Simulation summary

Calculations on MoFeB2 in Pmc2_1 with DFT (PBEsol) yield an electronic density of states near the Fermi level (within about 0.2 eV) of 0.631 states/eV per atom, a spin polarisation near the Fermi level of -39.27 % and a highest spin magnetic moment among all atomic sites of 1.384 μ_B.
With DFT (PBEsol), we obtain for ordered In0.5Ga0.5P in Pmmn an electronic density of states near the Fermi level (within about 0.2 eV) of 0.407 states/eV per atom.
Calculations on CoPd in P3m1 with r2SCAN meta-GGA yield an electronic density of states near the Fermi level (within about 0.2 eV) of 0.796 states/eV per atom, a spin polarisation near the Fermi level of -66.82 % and a highest spin magnetic moment among all atomic sites of 2.183 μ_B. Experiment gives CoPd (phase not stated) an ordered moment of 1.97 μB (for Co, neutron diffraction).
With DFT-LDA, we obtain for VSnSe4 in P2/m (ε_[001] = +2.4%, uniaxial) an electronic density of states near the Fermi level (within about 0.2 eV) of 0.584 states/eV per atom, a spin polarisation near the Fermi level of 11.01 % and a highest spin magnetic moment among all atomic sites of 0.508 μ_B.
With WC, we obtain for Hf4NbC5 in R-3m (with the lattice vectors of Ta4NbC5) an electronic density of states near the Fermi level (within about 0.2 eV) of 0.222 states/eV per atom.
Calculations on a two-dimensional crystal of TaVS2Se2 (with the lattice vectors of TaNbS2Se2) with DFT (PBEsol) (remark: doubtful) yield an electronic density of states near the Fermi level (within about 0.2 eV) of 0.500 states/eV per atom.
Calculations on PtIr3 in P2/m (on the lattice of PtNi3) with LAK yield an electronic density of states near the Fermi level (within about 0.2 eV) of 0.951 states/eV per atom and a mean Fermi speed of 6.032 10⁵ m/s.
With DFT (PBEsol), we obtain for a two-dimensional crystal of ZrSnSe4 an electronic density of states near the Fermi level (within about 0.2 eV) of 0.201 states/eV per atom.
Calculations on TiWO4 in Cmmm (with the lattice vectors of NbWO4) with r2SCAN meta-GGA (remark: doubtful) yield an electronic density of states near the Fermi level (within about 0.2 eV) of 0.613 states/eV per atom.
With DFT (PBEsol), we obtain for AgCd2FeO4 in P2/m an electronic density of states near the Fermi level (within about 0.2 eV) of 0.309 states/eV per atom, a spin polarisation near the Fermi level of -10.92 % and a highest spin magnetic moment among all atomic sites of 3.458 μ_B.
With DFT (PBEsol), we obtain for GaSbP6 in R3m (-2% (0001) biaxial strain) an electronic density of states near the Fermi level (within about 0.2 eV) of 0.223 states/eV per atom, an E_strained − E_unstrained of 6.687 meV atom⁻¹ and an avg. in-plane stress (+ = tension) of -2.789 GPa.
With r2SCAN meta-GGA, we obtain for WNb2C3 in P-3m1 (at a pressure of 2.5 GPa) an electronic density of states near the Fermi level (within about 0.2 eV) of 0.394 states/eV per atom.
Calculations on TiWCP in P-6m2 with LAK yield an electronic density of states near the Fermi level (within about 0.2 eV) of 0.389 states/eV per atom.
With DFT (PBE), we obtain for Gd2AuSn4 in P-4m2 an electronic density of states near the Fermi level (within about 0.2 eV) of 0.513 states/eV per atom, a spin polarisation near the Fermi level of -20.20 % and a highest spin magnetic moment among all atomic sites of 6.963 μ_B.
Calculations on RhCo4 in R-3m with WC yield an electronic density of states near the Fermi level (within about 0.2 eV) of 1.275 states/eV per atom, a spin polarisation near the Fermi level of -39.89 % and a highest spin magnetic moment among all atomic sites of 1.763 μ_B.
With LDA+SOC, we obtain for WTaSTe3 in P3m1 (at a pressure of 4 GPa) an electronic density of states near the Fermi level (within about 0.2 eV) of 0.637 states/eV per atom.